Calculated properties

According to DFT-r2SCAN, Rh3 Y2 Zn14 (R-3m) has a volume of 15.6 Å³/atom.
According to DFT-r2SCAN, lithium zinc orthogermanate (Li2ZnGeO4) (Cmc21) has a magnetization M of 0.00 Bohr magnetons per atom.
According to r²SCAN+rVV10, Rb2C6H (P-3m1) has a volume of 15.8 Å³/atom.
At the r²SCAN+rVV10 level, LaSbSe (P4/nmm) shows an electric field gradient V_zz at the Sb site of -44.00 10²¹ V/m², an EFG asymmetry parameter η at Sb of 0.00 and a position of the highest-frequency Sb-121 NQR line of 173.3 MHz.
According to r²SCAN+rVV10, As2 Ge1 Hf1 Te6 (Cm) has a ΔH_f of -0.29 eV atom⁻¹.
At the DFT-r2SCAN level, Cd1 Tb2 Tl3 (Cmmm) shows a volume of 26.1 Å³/atom.
According to r²SCAN+rVV10, PbBiTe (P3m1) has a ΔH_f of -0.01 eV atom⁻¹.
According to DFT-HSE06, trirubidium arsenide (Rb3As) (P63/mmc) has a computed minimum direct energy gap of 0.56 eV.